Simulation summary

crystal; case; functional; remark; result
methylated amorphous SiO2 (a model of SiOCH), with 2.8 Si-CH3 and 1.4 OH per nm²; "reaction CoCp(CO)2 → Co(C5H5)(CO)* + CO (CoCp(CO)2 = dicarbonyl(cyclopentadienyl)cobalt) at a full inhibitor layer of bis(dimethylamino)dimethylsilane (bound by SiMe2(NMe2)2 + H* → SiC4H12N* + C2H7N; 0.7 per nm²), 1.45 nm² cell, gas at 10 Pa"; transition-state theory on r2SCAN+rVV10; "not checked against measurements; one patch of a glass that a learned potential made; the slab may have a lower form; with estimated vibrations"; "log10 of the attempt frequency for reaction from the adsorbed state in s⁻¹ at 250 °C 12.5; decadic logarithm of the rate coefficient in s⁻¹ for reaction out of the adsorbed state at 250 °C -11.3"
amorphous Si2N2O with 1.7 NH2, 3.4 OH and 3.4 NH per nm²; reaction N-H* + SiMe3(NMe2) → N-SiMe3* + HNMe2 (SiMe3(NMe2) = (dimethylamino)trimethylsilane), 1.18 nm² cell, gas at 10 Pa; transition-state theory on r2SCAN+rVV10; "this method missed its lab check on sticking probabilities; its edge-sharing tetrahedra may be unusually reactive; one patch of a glass that a learned potential made; the slab has a lower form; with estimated vibrations"; "log10 of the attempt frequency for reaction from the adsorbed state in s⁻¹ at 250 °C 11.4; decadic logarithm of the rate coefficient in s⁻¹ for reaction out of the adsorbed state at 250 °C -0.6"
a-Al₂O₃ (7.2 OH/nm²); "reaction O-H* + AlMe2(OiPr) → O-AlMe2* + iPrOH (AlMe2(OiPr) = isopropoxodimethylaluminium) at a full inhibitor layer of bis(dimethylamino)dimethylsilane (bound by SiMe2(NMe2)2 + H* → SiC4H12N* + C2H7N; 1.8 per nm²), less one molecule per cell,, 1.11 nm² surface unit cell, gas-phase pressure of 10 Pa"; transition-state theory on r2SCAN+rVV10; "not checked against measurements; one patch of a glass that a learned potential made; the slab has a lower form; with estimated vibrations"; "log10 of the attempt frequency for reaction from the adsorbed state in s⁻¹ at 250 °C 13.9; decadic logarithm of the rate coefficient in s⁻¹ for reaction out of the adsorbed state at 250 °C 6.1"
clean (100)-oriented TiN surface; reaction Ru(EtCp)(dmpd) → Ru(dmpd)* + EtCp* (Ru(EtCp)(dmpd) = (2,4-dimethylpentadienyl)(ethylcyclopentadienyl)ruthenium), 1.16 nm² surface unit cell, gas-phase pressure of 10 Pa; transition-state theory on r2SCAN+rVV10; "this method missed its lab check on sticking probabilities; a higher saddle may lie on the way; a lower path may exist; crowded by its periodic images; with estimated vibrations"; "log10 of the attempt frequency for reaction from the adsorbed state in s⁻¹ at 250 °C 12.9; decadic logarithm of the rate coefficient in s⁻¹ for reaction out of the adsorbed state at 250 °C -0.1"
a-Si₃N₄ surface bearing 4.3 NH₂ groups and 4.3 NH groups per nm²; "reaction [C4H11N]* + HfCl4 → [C4H11N]·HfCl4 at a full inhibitor layer of butylamine (bound by BuNH2 → C4H11N*; 1.7 per nm²), less one molecule per cell,, 1.16 nm² surface unit cell, gas-phase pressure of 10 Pa"; transition-state theory on r2SCAN+rVV10; "not checked against measurements; its edge-sharing tetrahedra may be unusually reactive; one patch of a glass that a learned potential made; the reference layer relaxed to a lower form; the slab has a lower form; with estimated vibrations"; "log10 of the attempt frequency for reaction from the adsorbed state in s⁻¹ at 250 °C 13.1; decadic logarithm of the rate coefficient in s⁻¹ for reaction out of the adsorbed state at 250 °C -9.9"
a-TiO₂ (4.1 OH/nm²); "reaction [C2H5O]* + MoCl5 → Cl* + [C2H5O]MoCl4 at a full inhibitor layer of ethanol (bound by EtOH + OH* → C2H5O* + H2O; 4.1 per nm²), 1.46 nm² surface unit cell, gas-phase pressure of 10 Pa"; transition-state theory on r2SCAN+rVV10; "not checked against measurements; from a constrained structure, not a true saddle; one patch of a glass that a learned potential made; the constraint may raise the top; the products lie above the transition state; with estimated vibrations"; log10 of the attempt frequency for reaction from the adsorbed state in s⁻¹ at 400 °C 13.2
amorphous Ta2O5 with 4.7 OH per nm²; "reaction O-[C3H9Si]* + MoCl5 → O-MoCl4* + [C3H9Si]Cl at a full inhibitor layer of (dimethylamino)trimethylsilane (bound by SiMe3(NMe2) + H* → SiC3H9* + C2H7N; 3.9 per nm²), less one molecule per cell,, 1.27 nm² cell, gas at 10 Pa"; transition-state theory on r2SCAN+rVV10; "not checked against measurements; one patch of a glass that a learned potential made; the slab has a lower form; with estimated vibrations"; "log10 of the attempt frequency for reaction from the adsorbed state in s⁻¹ at 400 °C 12.8; decadic logarithm of the rate coefficient in s⁻¹ for reaction out of the adsorbed state at 400 °C -6.6"
hydroxylated monoclinic ZrO2(-111), with 4.5 bridging OH per nm²; "reaction Mo(NMe2)4 → Mo(NMe2)3* + NMe2* (with further changes of bonds; Mo(NMe2)4 = tetrakis(dimethylamido)molybdenum), 1.33 nm² cell, gas at 10 Pa"; transition-state theory on r2SCAN+rVV10; "this method missed its lab check on sticking probabilities; a lower path may exist; includes a rearrangement of the surface; its electronic state is in doubt; with estimated vibrations"; "log10 of the attempt frequency for reaction from the adsorbed state in s⁻¹ at 250 °C 12.4; decadic logarithm of the rate coefficient in s⁻¹ for reaction out of the adsorbed state at 250 °C -1.6"
clean Ru(0001) surface; "reaction Ta(NtBu)(NMe2)3 → Ta(NtBu)(NMe2)2* + NMe2* (Ta(NtBu)(NMe2)3 = (tert-butylimido)tris(dimethylamido)tantalum) at a full inhibitor layer of aniline (bound by aniline → C6H6N* + ½ H2; 1.9 per nm²), 1.57 nm² surface unit cell, gas-phase pressure of 10 Pa"; transition-state theory on r2SCAN+rVV10; "not checked against measurements; from a constrained structure, not a true saddle; with estimated vibrations"; "log10 of the attempt frequency for reaction from the adsorbed state in s⁻¹ at 250 °C 9.3; decadic logarithm of the rate coefficient in s⁻¹ for reaction out of the adsorbed state at 250 °C -2.1"
clean Mo(110) surface; "reaction MoCl5 → MoCl4* + Cl* at a full inhibitor layer of butylphosphonic acid (bound by BuPO3H2 → PC4H10O3* + ½ H2; 5.9 per nm²), 1.54 nm² surface unit cell, gas-phase pressure of 10 Pa"; transition-state theory on r2SCAN+rVV10; "not checked against measurements; each molecule is taken to wait as the bound ion; from a constrained structure, not a true saddle; the adsorbed precursor is ionized, so this holds only at about one per cell; with estimated vibrations"; "log10 of the attempt frequency for reaction from the adsorbed state in s⁻¹ at 400 °C 12.0; decadic logarithm of the rate coefficient in s⁻¹ for reaction out of the adsorbed state at 400 °C -44.4"
bare W(110); "reaction WCl5 → WCl4* + Cl* at a full inhibitor layer of acetylacetone (enol) (bound by Hacac → C5H7O2* + ½ H2; 2.7 per nm²), 1.48 nm² cell, gas at 10 Pa"; transition-state theory on r2SCAN+rVV10; "not checked against measurements; from a constrained structure, not a true saddle; the adsorbed precursor is ionized, so this holds only at about one per cell; the top may be a constrained point on the way into the layer; with estimated vibrations"; "log10 of the attempt frequency for reaction from the adsorbed state in s⁻¹ at 400 °C 13.0; decadic logarithm of the rate coefficient in s⁻¹ for reaction out of the adsorbed state at 400 °C 6.0"
AlN(0001), with NH2 on three in four of the top Al atoms and NH3 on the rest, carrying the product of N-H* + MoO2Cl2 → N-MoO2Cl* + HCl; reaction MoO2Cl* + H2 → MoHOCl(OH)*, 1.00 nm² cell, gas at 10 Pa; transition-state theory on r2SCAN+rVV10; "not checked against measurements; the polar slab has an unscreened field; the precursor's own reaction is doubtful; the reference surface relaxed to a lower form; with estimated vibrations"; "log10 of the attempt frequency for reaction from the adsorbed state in s⁻¹ at 250 °C 9.3; decadic logarithm of the rate coefficient in s⁻¹ for reaction out of the adsorbed state at 250 °C -5.9"